Relaxed structures from a DFT study of Mg on Zn's site at the perfect screw dislocation in ZnS (F-43m)

They can include metastable forms and reference structures, such as a clean host or a free molecule. Learned potentials proposed many of the starting structures, and made any amorphous part.

The defect in the dipole's cell (MgS288Zn287), relaxed in r2SCAN:
576
Lattice="20.1315 -18.6379 1.9058 19.5898 18.6379 -1.9058 0 0 15.2456" pbc="T T T"
Zn 27.185 9.745 -0.753
Zn 24.969 6.649 -0.664
Zn 13.948 9.658 -0.684
S 24.977 8.979 -0.609
S 13.949 11.985 -0.635
S 22.776 5.851 -0.541
Zn 18.359 6.575 -0.528
S 18.362 8.907 -0.538
Zn 20.557 9.705 -0.513
S 20.55 12.036 -0.397
Zn 16.139 12.771 -0.438
Zn 22.743 12.835 -0.435
S 16.103 15.095 -0.191
S 22.698 15.164 -0.207
Zn 18.282 15.903 -0.135
S 1.881 -0.382 0.163
Zn 4.06 0.427 0.215
Zn 37.18 0.353 0.244
Zn 25.156 -2.661 0.277
S 34.994 -0.457 0.33
Zn 11.922 -2.743 0.399
S 8.469 -0.349 0.409
S 4.03 2.751 0.443
S 29.682 -3.449 0.545
Zn 32.728 3.45 0.631
Zn 6.22 3.537 0.619
Zn 30.529 0.345 0.712
S 6.224 5.866 0.667
Zn 29.662 -5.777 0.784
S 30.523 2.68 0.83
S 32.714 5.787 0.78
Zn 8.433 6.611 0.888
Zn 28.293 6.619 1.013
Zn 10.634 9.712 0.953
Zn 9.796 -5.762 1.125
S 10.655 2.681 1.067
S 12.851 5.782 1.124
S 28.29 8.955 1.126
Zn 10.635 0.354 1.16
S 26.079 5.888 1.227
S 15.056 8.885 1.235
S 7.592 -6.555 1.304
Zn 12.864 3.445 1.271
Zn 26.07 3.565 1.266
Zn 15.055 6.553 1.282
Zn 23.866 9.739 1.316
S 9.809 -3.429 1.36
S 28.381 -0.369 1.426
S 17.283 2.682 1.446
S 19.471 5.814 1.384
Zn 21.666 6.612 1.369
S 21.669 8.944 1.385
Zn 17.253 9.671 1.365
S 23.861 12.072 1.449
Zn 31.79 -2.747 1.508
S 23.888 2.753 1.458
Zn 19.476 3.482 1.493
S 17.248 12.001 1.464
Zn 19.437 12.801 1.521
Zn 5.293 -2.664 1.633
S 15.127 -0.458 1.571
S 21.723 -0.386 1.737
Zn 17.312 0.352 1.659
Zn 23.899 0.426 1.69
S 19.394 15.128 1.749
Zn 21.578 15.936 1.729
S 19.661 -3.511 2.062
Zn 15.256 -2.763 2.076
Zn 21.845 -2.704 2.085
S 5.168 -0.358 2.103
S 38.305 -0.417 2.118
Zn 0.767 0.391 2.091
S 26.288 -3.442 2.234
Zn 19.75 -15.155 2.318
S 17.517 -6.637 2.347
Zn 19.707 -5.838 2.289
S 13.085 -3.556 2.311
Zn 28.469 -2.637 2.292
Zn 33.851 0.311 2.287
Zn 7.338 0.45 2.318
S 17.557 -15.955 2.363
S 19.744 -12.824 2.426
Zn 21.939 -12.027 2.44
S 21.942 -9.695 2.425
Zn 17.524 -8.966 2.446
S 24.135 -6.569 2.363
Zn 15.328 -12.083 2.528
Zn 24.139 -8.902 2.494
Zn 26.337 -5.784 2.477
S 31.676 -0.52 2.493
S 33.832 2.653 2.505
S 7.335 2.768 2.536
S 15.327 -9.751 2.576
Zn 13.107 -5.871 2.552
S 28.561 -9.692 2.684
S 30.768 -6.592 2.736
Zn 31.613 6.59 2.712
Zn 29.409 3.501 2.775
S 9.541 5.816 2.823
Zn 10.904 -8.916 2.86
Zn 9.538 3.481 2.928
S 29.409 5.833 2.889
S 11.741 8.913 2.889
S 10.903 -6.581 2.985
Zn 11.746 6.578 3.002
Zn 13.948 9.657 3.127
Zn 27.185 9.745 3.059
Zn 32.97 -5.876 3.166
Zn 6.473 -5.785 3.242
S 11.805 -0.52 3.216
S 13.969 2.652 3.209
S 27.192 2.844 3.161
S 16.163 5.78 3.204
Zn 24.973 6.643 3.155
S 24.978 8.976 3.205
S 13.949 11.984 3.178
Zn 16.166 3.446 3.33
S 22.778 5.85 3.272
Zn 18.359 6.574 3.283
S 18.362 8.907 3.273
Zn 20.557 9.705 3.298
S 32.951 -3.561 3.406
Zn 8.592 -2.62 3.42
Zn 13.981 0.31 3.427
Mg 27.212 0.441 3.398
S 20.589 2.718 3.411
Zn 22.78 3.519 3.363
S 20.55 12.036 3.414
Zn 16.139 12.771 3.374
Zn 22.743 12.835 3.377
S 6.423 -3.447 3.49
Zn 35.122 -2.763 3.64
S 18.435 -0.418 3.596
S 24.957 -0.383 3.629
Zn 20.619 0.39 3.626
S 16.103 15.094 3.622
S 22.698 15.164 3.605
Zn 18.282 15.903 3.676
Zn 18.548 -2.736 3.946
S 16.369 -3.543 4
S 22.957 -3.489 4.021
S 1.881 -0.383 3.974
Zn 4.06 0.426 4.026
Zn 25.14 -2.681 4.096
S 34.998 -0.458 4.141
Zn 37.182 0.353 4.055
S 20.863 -15.92 4.211
S 20.816 -6.608 4.209
Zn 16.409 -5.866 4.249
Zn 23.009 -5.815 4.247
Zn 11.921 -2.743 4.211
S 8.469 -0.349 4.221
Zn 16.439 -15.192 4.291
Zn 23.052 -15.119 4.258
S 23.049 -12.789 4.349
Zn 18.631 -12.065 4.339
S 18.632 -9.733 4.349
Zn 20.827 -8.938 4.324
S 4.031 2.75 4.255
S 16.434 -12.857 4.418
S 25.251 -9.67 4.416
S 14.218 -6.649 4.446
S 27.454 -6.561 4.414
S 29.674 -3.441 4.363
Zn 32.723 3.443 4.442
Zn 6.22 3.537 4.43
Zn 25.247 -12.002 4.465
Zn 14.221 -8.976 4.495
S 6.224 5.865 4.479
Zn 27.456 -8.898 4.563
Zn 29.659 -5.772 4.594
Zn 30.515 0.344 4.562
S 30.51 2.675 4.64
S 32.71 5.782 4.591
S 12.013 -9.715 4.735
Zn 8.433 6.611 4.699
Zn 28.293 6.616 4.826
Zn 10.634 9.715 4.764
Zn 9.795 -5.762 4.937
S 10.655 2.681 4.879
S 12.851 5.782 4.935
S 28.29 8.952 4.938
Zn 10.635 0.354 4.971
S 15.057 8.884 5.046
S 7.592 -6.556 5.116
Zn 12.864 3.445 5.082
Zn 26.073 3.558 5.096
S 26.08 5.882 5.052
Zn 15.055 6.553 5.093
Zn 23.866 9.739 5.128
S 9.809 -3.429 5.172
S 19.471 5.813 5.195
Zn 21.666 6.612 5.181
S 21.669 8.944 5.197
Zn 17.253 9.671 5.176
Zn 31.789 -2.748 5.316
S 17.283 2.682 5.258
S 23.887 2.751 5.275
Zn 19.476 3.482 5.304
S 17.248 12.001 5.275
S 23.861 12.072 5.261
Zn 19.437 12.801 5.333
Zn 5.293 -2.664 5.444
S 15.127 -0.458 5.382
S 28.364 -0.394 5.374
Zn 17.311 0.352 5.471
Zn 23.892 0.425 5.519
Zn 21.578 15.936 5.54
S 21.718 -0.387 5.562
S 19.395 15.128 5.56
S 19.659 -3.513 5.875
Zn 15.256 -2.763 5.887
Zn 21.842 -2.706 5.896
S 5.168 -0.358 5.915
S 38.305 -0.417 5.931
Zn 0.768 0.391 5.902
S 26.288 -3.456 6.045
Zn 19.749 -15.156 6.129
Zn 19.705 -5.84 6.102
S 13.084 -3.557 6.123
Zn 28.473 -2.65 6.141
Zn 33.858 0.311 6.097
Zn 7.338 0.45 6.129
S 17.557 -15.955 6.175
S 19.743 -12.825 6.238
S 21.94 -9.697 6.237
S 17.516 -6.638 6.159
S 24.131 -6.574 6.175
Zn 15.325 -12.086 6.34
Zn 21.938 -12.029 6.252
Zn 17.523 -8.968 6.258
Zn 24.138 -8.906 6.306
Zn 26.333 -5.791 6.288
S 31.688 -0.524 6.311
S 33.831 2.653 6.315
S 7.335 2.768 6.347
S 15.326 -9.754 6.388
Zn 13.107 -5.872 6.364
S 28.561 -9.691 6.496
S 30.766 -6.588 6.548
Zn 31.605 6.58 6.524
Zn 29.395 3.478 6.594
S 9.54 5.816 6.635
Zn 10.904 -8.917 6.672
Zn 9.538 3.481 6.74
S 29.399 5.814 6.701
S 11.74 8.914 6.7
S 10.903 -6.582 6.796
Zn 11.746 6.579 6.813
Zn 13.948 9.657 6.939
Zn 27.184 9.744 6.871
Zn 32.969 -5.876 6.978
S 11.805 -0.52 7.028
S 13.969 2.652 7.02
S 27.19 2.764 6.983
S 16.163 5.78 7.015
Zn 24.97 6.645 6.971
S 24.977 8.976 7.019
S 13.949 11.984 6.989
Zn 6.473 -5.785 7.054
Zn 16.166 3.445 7.142
S 22.775 5.851 7.085
Zn 18.359 6.574 7.094
S 18.362 8.907 7.084
Zn 20.557 9.705 7.11
S 32.949 -3.561 7.218
Zn 8.592 -2.62 7.232
Zn 13.981 0.31 7.239
Zn 27.194 0.445 7.231
S 20.588 2.718 7.224
Zn 22.777 3.521 7.176
S 20.55 12.036 7.225
Zn 16.139 12.771 7.185
Zn 22.743 12.835 7.188
S 6.423 -3.448 7.302
S 18.432 -0.419 7.41
S 25.022 -0.361 7.431
Zn 20.613 0.391 7.444
S 16.103 15.094 7.433
S 22.698 15.164 7.416
Zn 35.12 -2.764 7.452
Zn 18.282 15.903 7.487
S 16.368 -3.545 7.812
S 22.967 -3.477 7.831
Zn 18.547 -2.737 7.758
S 1.881 -0.383 7.786
Zn 4.061 0.427 7.838
Zn 25.153 -2.668 7.897
Zn 37.182 0.353 7.867
S 20.863 -15.92 8.022
S 20.82 -6.604 8.02
Zn 11.921 -2.743 8.023
S 34.998 -0.458 7.955
S 8.469 -0.35 8.032
Zn 16.438 -15.191 8.102
Zn 23.052 -15.12 8.07
Zn 20.828 -8.935 8.135
Zn 16.407 -5.868 8.061
Zn 23.013 -5.806 8.058
S 4.031 2.75 8.066
S 16.434 -12.857 8.23
S 23.049 -12.79 8.161
Zn 18.631 -12.064 8.15
S 18.633 -9.731 8.161
S 25.251 -9.671 8.229
S 27.453 -6.562 8.227
S 29.674 -3.441 8.183
Zn 6.221 3.538 8.242
Zn 25.247 -12.003 8.277
Zn 14.217 -8.98 8.307
S 14.217 -6.652 8.258
Zn 32.724 3.445 8.254
S 6.225 5.866 8.291
Zn 27.456 -8.899 8.375
Zn 29.658 -5.774 8.41
Zn 30.499 0.351 8.363
S 32.71 5.783 8.403
S 12.009 -9.723 8.547
S 30.514 2.679 8.454
Zn 8.433 6.611 8.511
Zn 28.292 6.612 8.637
Zn 10.634 9.715 8.576
Zn 9.795 -5.762 8.748
S 10.655 2.681 8.69
S 12.851 5.782 8.746
S 28.289 8.948 8.749
Zn 10.635 0.354 8.783
S 7.592 -6.557 8.928
Zn 12.864 3.445 8.893
Zn 26.078 3.538 8.903
S 26.083 5.867 8.857
Zn 15.054 6.553 8.904
S 15.056 8.884 8.857
Zn 23.865 9.74 8.941
S 9.809 -3.43 8.984
S 19.47 5.814 9.007
Zn 21.664 6.612 8.993
S 21.668 8.945 9.008
Zn 17.253 9.671 8.987
Zn 31.79 -2.746 9.13
S 28.334 -0.352 9.13
S 17.283 2.682 9.069
S 23.888 2.75 9.084
Zn 19.475 3.483 9.116
S 17.248 12.001 9.086
S 23.861 12.072 9.073
Zn 19.437 12.802 9.144
S 15.126 -0.459 9.194
Zn 5.293 -2.664 9.256
Zn 17.31 0.352 9.285
Zn 23.915 0.426 9.318
S 21.736 -0.384 9.367
S 19.395 15.128 9.371
Zn 21.578 15.937 9.351
S 19.663 -3.511 9.686
Zn 15.256 -2.764 9.699
Zn 21.847 -2.703 9.707
S 5.168 -0.358 9.726
S 38.306 -0.417 9.742
Zn 0.768 0.392 9.714
Zn 19.749 -15.156 9.94
Zn 19.707 -5.838 9.913
S 13.084 -3.558 9.934
S 26.284 -3.45 9.854
Zn 28.453 -2.621 9.929
Zn 33.848 0.311 9.907
Zn 7.338 0.449 9.941
S 17.557 -15.955 9.986
S 19.743 -12.824 10.049
S 21.941 -9.695 10.048
S 17.517 -6.637 9.971
S 24.133 -6.57 9.985
Zn 21.938 -12.027 10.063
Zn 17.523 -8.967 10.069
Zn 24.138 -8.903 10.117
Zn 26.334 -5.787 10.1
S 31.672 -0.521 10.116
S 33.831 2.653 10.127
Zn 15.325 -12.085 10.152
S 15.326 -9.753 10.199
Zn 13.106 -5.873 10.175
S 7.335 2.767 10.159
S 28.561 -9.691 10.308
Zn 31.606 6.581 10.336
S 30.767 -6.588 10.36
Zn 29.398 3.481 10.406
S 9.541 5.816 10.446
Zn 10.903 -8.92 10.483
S 29.4 5.817 10.513
S 11.741 8.913 10.51
S 10.903 -6.584 10.607
Zn 9.538 3.481 10.551
Zn 11.746 6.578 10.625
Zn 27.184 9.742 10.682
Zn 32.97 -5.875 10.789
S 11.804 -0.52 10.839
S 13.968 2.652 10.831
S 27.193 2.77 10.797
S 16.162 5.78 10.826
Zn 24.973 6.639 10.776
S 24.978 8.971 10.827
Zn 13.948 9.658 10.75
S 13.95 11.985 10.8
Zn 6.473 -5.785 10.866
S 22.776 5.85 10.895
Zn 18.358 6.575 10.906
S 18.362 8.908 10.896
Zn 20.556 9.705 10.921
S 32.951 -3.56 11.028
Zn 8.592 -2.62 11.043
Zn 27.196 0.452 11.021
S 20.589 2.718 11.034
Zn 16.165 3.446 10.953
Zn 22.779 3.519 10.986
S 20.55 12.037 11.037
Zn 16.14 12.771 10.996
Zn 22.742 12.836 10.999
S 6.423 -3.448 11.113
Zn 13.98 0.31 11.05
S 18.439 -0.418 11.219
S 25.026 -0.357 11.241
S 16.104 15.095 11.244
S 22.698 15.165 11.227
Zn 35.122 -2.763 11.263
Zn 20.623 0.39 11.25
Zn 18.282 15.903 11.299
S 16.371 -3.543 11.623
S 22.969 -3.475 11.643
Zn 18.55 -2.735 11.569
S 1.881 -0.382 11.597
Zn 4.061 0.427 11.649
Zn 25.154 -2.664 11.71
Zn 37.181 0.353 11.677
S 20.863 -15.919 11.833
S 20.821 -6.602 11.831
Zn 11.921 -2.744 11.834
S 34.996 -0.457 11.762
S 8.469 -0.35 11.844
Zn 16.438 -15.191 11.913
Zn 23.053 -15.119 11.881
Zn 20.828 -8.934 11.947
Zn 16.408 -5.867 11.872
Zn 23.014 -5.805 11.869
S 4.031 2.751 11.877
S 16.434 -12.857 12.041
S 23.05 -12.789 11.972
Zn 18.631 -12.063 11.962
S 18.633 -9.731 11.972
S 25.251 -9.668 12.039
S 27.454 -6.559 12.038
S 29.673 -3.434 11.985
Zn 25.247 -12.001 12.088
Zn 14.217 -8.979 12.118
S 14.218 -6.651 12.069
Zn 32.726 3.447 12.065
Zn 6.221 3.538 12.053
S 6.225 5.866 12.102
Zn 27.457 -8.897 12.186
Zn 29.658 -5.767 12.219
Zn 30.497 0.355 12.169
S 32.711 5.785 12.214
S 30.516 2.682 12.266
Zn 8.433 6.612 12.322
S 12.01 -9.721 12.358
Zn 28.293 6.614 12.449
Zn 10.635 9.713 12.385
S 10.655 2.681 12.502
Zn 9.795 -5.763 12.559
Zn 10.635 0.353 12.594
S 12.851 5.782 12.558
S 28.289 8.95 12.56
S 7.592 -6.558 12.739
Zn 12.864 3.445 12.705
Zn 26.079 3.542 12.713
S 26.083 5.87 12.667
Zn 15.054 6.553 12.716
S 15.056 8.885 12.669
Zn 23.865 9.741 12.748
S 9.808 -3.431 12.795
S 19.47 5.814 12.818
Zn 21.664 6.612 12.802
S 21.669 8.945 12.819
Zn 17.253 9.671 12.799
Zn 31.788 -2.748 12.939
S 28.334 -0.353 12.916
S 17.282 2.682 12.88
S 23.889 2.752 12.895
Zn 19.474 3.483 12.926
S 17.248 12.001 12.898
S 23.861 12.073 12.883
S 15.126 -0.458 13.004
Zn 19.437 12.802 12.956
Zn 5.293 -2.664 13.067
Zn 17.311 0.352 13.092
Zn 23.918 0.428 13.129
S 21.739 -0.383 13.178
S 19.395 15.129 13.183
Zn 21.578 15.937 13.163
S 19.664 -3.51 13.497
Zn 15.256 -2.763 13.51
Zn 21.848 -2.702 13.519
S 5.168 -0.358 13.538
Zn 0.767 0.391 13.525
S 38.304 -0.417 13.553
Zn 19.708 -5.837 13.724
S 13.084 -3.557 13.745
S 26.286 -3.447 13.666
Zn 28.456 -2.621 13.736
Zn 33.855 0.314 13.716
S 17.557 -15.955 13.797
Zn 19.75 -15.155 13.752
S 17.518 -6.636 13.782
S 24.134 -6.568 13.797
Zn 7.338 0.45 13.752
S 19.744 -12.824 13.86
Zn 21.939 -12.026 13.874
S 21.941 -9.694 13.859
Zn 17.524 -8.966 13.88
Zn 24.139 -8.901 13.928
Zn 26.336 -5.785 13.911
S 31.679 -0.519 13.918
S 33.834 2.655 13.938
Zn 15.326 -12.084 13.963
S 15.327 -9.752 14.011
Zn 13.106 -5.872 13.986
S 7.335 2.768 13.97
S 28.561 -9.691 14.119
Zn 31.607 6.583 14.148
S 30.768 -6.591 14.167
Zn 29.402 3.483 14.219
Zn 10.903 -8.918 14.294
S 9.541 5.816 14.258
S 29.401 5.819 14.325
S 11.741 8.913 14.322
S 10.903 -6.583 14.419
Zn 9.538 3.481 14.362
Zn 11.746 6.578 14.436
Zn 32.97 -5.874 14.6
S 13.969 2.652 14.643
S 27.194 2.775 14.606
S 16.163 5.78 14.638
Zn 6.473 -5.785 14.676
S 11.805 -0.52 14.65
S 32.951 -3.558 14.839
Zn 27.201 0.456 14.81
S 20.587 2.719 14.844
Zn 16.166 3.446 14.764
Zn 22.777 3.52 14.796
S 6.423 -3.447 14.924
Zn 8.592 -2.62 14.855
Zn 13.981 0.31 14.861
S 18.434 -0.418 15.028
Zn 35.122 -2.762 15.073
S 25.03 -0.353 15.054
Zn 20.616 0.391 15.055
S 16.37 -3.543 15.434
Zn 18.549 -2.736 15.38
S 22.971 -3.473 15.455
S 20.863 -15.919 15.645
S 20.822 -6.601 15.643
Zn 16.441 -15.19 15.724
Zn 23.052 -15.119 15.692
Zn 16.408 -5.867 15.683
Zn 23.016 -5.803 15.681
S 23.049 -12.789 15.783
Zn 18.632 -12.063 15.773
S 18.634 -9.73 15.783
Zn 20.83 -8.933 15.758
S 27.454 -6.559 15.849
S 16.436 -12.856 15.852
Zn 25.247 -12.001 15.899
S 25.251 -9.669 15.85
Zn 14.218 -8.978 15.93
S 14.218 -6.651 15.881
Zn 27.456 -8.897 15.997
S 12.01 -9.72 16.169
